| compound | case | functional | remark | E_f + Em (lowest formation energy, long-range migration barrier), q = +2 [eV] |
|---|---|---|---|---|
| missing oxygen atom in a low-density amorphous InGaZnO4 network of 4.75 g/cm³ | 168-atom model no. 8, EF = E_CBM, chemical potential from ½O2 | HSE06 | a learned potential made the glass; not checked against measurements; corrected for the glass's own relaxation; a lower path may be missing | 4.23 |
| oxygen vacancy in amorphous indium–gallium–zinc oxide (In:Ga:Zn atomic ratio 1:4:1) | 174-atom model no. 2, EF = E_CBM, chemical potential from ½O2 | r²SCAN | a learned potential made the glass; not checked against measurements | 3.89 |